Calculated properties

DFT-r2SCAN predicts that Li₂BeSnSe₄ (lithium beryllium tin selenide) [I-4, tetragonal] has a hole mass (harmonic mean over directions) of 0.540 m_e.
DFT-PBEsol predicts that La₂AsSb [P4/mmm, tetragonal] has an energy relative to the R-3m order of 34.34 meV/atom.
rVV10 predicts that NbMo3S7Se [P3m1] has a density of states within about 0.4 eV of the Fermi level of 0.220 states/eV per atom, a shear modulus (Hill average) of 30.89 GPa, a Young's modulus (Hill average) of 78.16 GPa, an elastic constant C11 of 188.1 GPa, an elastic constant C12 of 55.38 GPa and an elastic constant C13 of 12.70 GPa.
PET-OMat-S (machine-learned potential) predicts that Sc4CoCu2Ga [R-3m] has an elastic constant C44 of 37.46 GPa, a Poisson's ratio (Hill average) of 0.316, a longitudinal speed of sound in a polycrystal of 5.194 km/s, a transverse speed of sound in a polycrystal of 2.693 km/s and an elastic Debye temperature of 348.2 K.